Computed values

According to RPBE, S at the Σ9 symmetric tilt boundary with GB plane (221) and tilt axis [1-10] in bcc Mo (one solute atom per 0.89 nm²) (remark: only its sign in r2SCAN was checked against measurements) has an effect of solute on work of separation, per solute atom, Rice-Wang (positive = cohesion-enhancing, negative = embrittling), without solute rearrangement to other surface sites of -1.85 eV.

According to RPBE, S substituting for Al at the coincidence interface of Al-terminated θ-CuAl2(001) with TiN(001) (one solute atom per 0.72 nm², matched at 1:4 surface cells, rotated by 0°, TiN strained by 0.3% and 0.3%) (remark: the same calculation in r2SCAN missed its lab check; an idealized interface, with no sites tried inside the TiN) has a Δ(2γ_int) per solute atom in the Rice-Wang model, solute on the CuAl<sub>2</sub> fracture surface (negative = embrittling) of -1.63 eV.

At the r²SCAN level, an interstitial O solute at the [001] Σ5 (310) symmetric tilt grain boundary in C1 CoSi<sub>2</sub> (one solute atom per 0.89 nm²) (remark: not checked against measurements; the host has moments that may be an artifact; the fracture surfaces are metastable) shows an effect of solute on work of separation, per solute atom, Rice-Wang (positive = cohesion-enhancing, negative = embrittling), without solute rearrangement to other surface sites of -0.70 eV, a ΔW<sub>sep</sub> (solute at its as-cleaved surface site) of -0.13 J m⁻² and a ΔE<sub>FS</sub>, interstitial solute from bulk CoSi<sub>2</sub> to the cleaved surface, solute not relocated after cleavage (negative if bound) of -2.20 eV.

At the RPBE level, Mo at the Σ5 (310)[001] symmetric tilt grain boundary in fcc Rh (one solute atom per 0.91 nm²) (remark: only its sign in r2SCAN was checked against measurements) shows a free-surface minus interface segregation energy per solute atom (Rice-Wang, negative = embrittling), with the most stable site on either fracture surface of -0.12 eV.

At the r²SCAN level, H segregated at the Σ5 (310)[001] symmetric tilt grain boundary in fcc Cu (one solute atom per 0.81 nm²) (remark: only its sign was checked against measurements) shows a free-surface minus interface segregation energy per solute atom (Rice-Wang, negative = embrittling), with the most stable site on either fracture surface of -0.49 eV and a solute-induced change in work of separation, with the solute at its most stable site on either fracture surface of -0.10 J m⁻².

At the PBEsol level, fluorine at the Σ9 (221)[1-10] symmetric tilt grain boundary in fcc iridium (one solute atom per 0.89 nm²) (remark: only its sign in r2SCAN was checked against measurements) shows a free-surface minus interface segregation energy per solute atom (Rice-Wang, negative = embrittling), with the most stable site on either fracture surface of -3.34 eV.

At the RPBE level, As_Si at the (103)[010] symmetric tilt grain boundary in C11b WSi<sub>2</sub> (one solute atom per 1.00 nm²) (remark: not checked against measurements) shows an effect of solute on work of separation, per solute atom, Rice-Wang (positive = cohesion-enhancing, negative = embrittling), without solute rearrangement to other surface sites of -1.05 eV.

At the PBEsol level, In at the coincidence interface of Mo(001) with TiN(001) (one solute atom per 0.79 nm², matched at 8:9 surface cells, rotated by 45°, TiN strained by -0.7% and -0.7%) (remark: the same calculation in r2SCAN missed its lab check; an idealized interface, with no sites tried inside the TiN) shows a Rice-Wang change in work of separation per solute atom, solute on the Mo fracture surface (negative if embrittling) of -1.35 eV.

At the r²SCAN level, S substituting for Ru at the Σ7 (321)[-111] symmetric tilt grain boundary in CsCl-type RuAl (one solute atom per 1.00 nm²) (remark: not checked against measurements; the host has moments that may be an artifact) shows an effect of solute on work of separation, per solute atom, Rice-Wang (positive = cohesion-enhancing, negative = embrittling), without solute rearrangement to other surface sites of -1.68 eV, a ΔW<sub>sep</sub> (solute at its as-cleaved surface site) of -0.27 J m⁻² and a free surface segregation energy E<sub>seg</sub> (bulk RuAl substitutional reference, solute not moved from its as-cleaved site, exothermic negative) of -3.11 eV.

According to r²SCAN, Ni substituting for Si at the (112)[1-10] symmetric tilt grain boundary in C11b MoSi2 (one solute atom per 0.82 nm²) (remark: not checked against measurements) has a free-surface minus interface segregation energy per solute atom (Rice-Wang, negative = embrittling), with the most stable site on either fracture surface of 0.53 eV, a solute-induced change in work of separation, with the solute at its most stable site on either fracture surface of 0.10 J m⁻² and a ΔE<sub>seg</sub>,surf vs substitutional site in bulk MoSi<sub>2</sub>, most stable site on either fracture surface, negative if bound of -0.62 eV.

According to PBEsol, In at the hcp Ru Σ7 (21-30)[0001] symmetric tilt GB (one solute atom per 0.61 nm²) (remark: only its sign in r2SCAN was checked against measurements; the host has moments that may be an artifact) has an effect of solute on work of separation, per solute atom, Rice-Wang (positive = cohesion-enhancing, negative = embrittling), without solute rearrangement to other surface sites of -0.67 eV.

At the rev-vdW-DF2 level, Al substituting for Ti at the coincidence interface of C54 TiSi2(001) with two sheets of graphene (one solute atom per 0.59 nm², matched at 1:4 surface cells, rotated by 0.1°, graphene strained by -2.8% and -3.4%, with a the shortest axis and c the longest) (remark: the same calculation in r2SCAN missed its lab check; an idealized interface, with no sites tried inside the graphene) shows a Δ(2γ_int) per solute atom in the Rice-Wang model, solute on the TiSi<sub>2</sub> fracture surface (negative = embrittling) of -0.63 eV.

At the r²SCAN level, Mo substituting for Al at the (101)[010] symmetric tilt grain boundary in θ-CuAl2 (one solute atom per 0.92 nm²) (remark: not checked against measurements; a lower structure of the clean boundary exists) shows a free-surface minus interface segregation energy per solute atom (Rice-Wang, negative = embrittling), with the most stable site on either fracture surface of 0.38 eV, a solute-induced change in work of separation, with the solute at its most stable site on either fracture surface of 0.07 J m⁻² and a ΔE<sub>seg</sub>,surf vs substitutional site in bulk CuAl<sub>2</sub>, most stable site on either fracture surface, negative if bound of 0.10 eV.

According to PBEsol, sulfur substituted for nickel at the coincidence-site-lattice (CSL) interface of NiAl(110) and Ru(0001) (one solute atom per 0.93 nm², matched at 8:15 surface cells, rotated by 30°, Ru strained by -0.2% and -2.2%) (remark: the same calculation in r2SCAN missed its lab check; an idealized interface, with no sites tried inside the Ru; the conductor would break within itself first) has a Δ(2γ_int) per solute atom in the Rice-Wang model, solute on the NiAl fracture surface (negative = embrittling) of -1.16 eV.

According to RPBE, interstitially dissolved N at the [1-10] symmetric tilt Σ3 (111) grain boundary in CsCl-type IrAl (one solute atom per 0.62 nm²) (remark: not checked against measurements; the fracture surfaces are metastable) has a free-surface minus interface segregation energy per solute atom (Rice-Wang, negative = embrittling), with the most stable site on either fracture surface of -0.44 eV.

At the RPBE level, Ag at the Cu(111)/Al-terminated wurtzite AlN(0001) coincidence interface (one solute atom per 0.72 nm², matched at 13:9 surface cells, rotated by 13.9°, AlN strained by -2.2% and -2.2%) (remark: the same calculation in r2SCAN missed its lab check; an idealized interface, with no sites tried inside the AlN; the conductor would break within itself first) shows a Rice-Wang change in work of separation per solute atom, solute on the Cu fracture surface (negative if embrittling) of -0.23 eV.